{"formula": "La2O", "sg": "P4/mmm", "xc": "r²SCAN", "Bader partial charge averaged over La sites [e]": 0.73, "Bader partial charge averaged over O sites [e]": -1.47}
{"formula": "Ta2Au", "sg": "Fmmm, orthorhombic", "xc": "r²SCAN", "Bader partial charge averaged over Ta sites [e]": 0.47, "Bader partial charge averaged over Au sites [e]": -0.95}
{"formula": "MgPtIn2", "sg": "Cmcm, orthorhombic", "xc": "r²SCAN", "Bader partial charge averaged over Mg sites [e]": 1.57, "Bader partial charge averaged over Pt sites [e]": -1.95, "Bader partial charge averaged over In sites [e]": 0.19}
{"formula": "Cs4AgBr2Cl", "sg": "P2/m", "xc": "r2SCAN+rVV10", "Bader partial charge averaged over Cs sites [e]": 0.81, "Bader partial charge averaged over Ag sites [e]": -0.70, "Bader partial charge averaged over Br sites [e]": -0.84, "Bader partial charge averaged over Cl sites [e]": -0.87}
{"formula": "Sr3Mg2Bi4", "sg": "C2/m", "xc": "r2SCAN+rVV10", "Bader partial charge averaged over Sr sites [e]": 1.39, "Bader partial charge averaged over Mg sites [e]": 1.47, "Bader partial charge averaged over Bi sites [e]": -1.78}
{"formula": "La4B2N5", "sg": "C2/m", "xc": "r²SCAN", "Bader partial charge averaged over La sites [e]": 1.82, "Bader partial charge averaged over B sites [e]": 1.26, "Bader partial charge averaged over N sites [e]": -1.96}
{"formula": "Y6PdZn5", "sg": "Immm, orthorhombic", "xc": "r²SCAN", "Bader partial charge averaged over Y sites [e]": 1.51, "Bader partial charge averaged over Pd sites [e]": -1.99, "Bader partial charge averaged over Zn sites [e]": -1.42}
{"formula": "LiCeSbO", "sg": "P4/nmm, tetragonal", "xc": "r²SCAN", "Bader partial charge averaged over Li sites [e]": 0.85, "Bader partial charge averaged over Ce sites [e]": 2.01, "Bader partial charge averaged over Sb sites [e]": -1.57, "Bader partial charge averaged over O sites [e]": -1.30}
{"formula": "K3BSe3", "sg": "C2/c", "xc": "r2SCAN+rVV10", "Bader partial charge averaged over K sites [e]": 0.80, "Bader partial charge averaged over B sites [e]": 0.79, "Bader partial charge averaged over Se sites [e]": -1.07}
{"formula": "Na2TlSbF6", "sg": "R3, rhombohedral", "xc": "r²SCAN", "Bader partial charge averaged over Na sites [e]": 0.91, "Bader partial charge averaged over Tl sites [e]": 0.86, "Bader partial charge averaged over Sb sites [e]": 2.21, "Bader partial charge averaged over F sites [e]": -0.81}
{"formula": "Mg5Pd3Zn", "sg": "P63/mcm", "xc": "r²SCAN", "Bader partial charge averaged over Mg sites [e]": 1.54, "Bader partial charge averaged over Pd sites [e]": -2.37, "Bader partial charge averaged over Zn sites [e]": -0.58}
{"formula": "Y6TeSe5", "sg": "C2/m, monoclinic", "xc": "r2SCAN+rVV10", "Bader partial charge averaged over Y sites [e]": 1.66, "Bader partial charge averaged over Te sites [e]": -1.50, "Bader partial charge averaged over Se sites [e]": -1.69}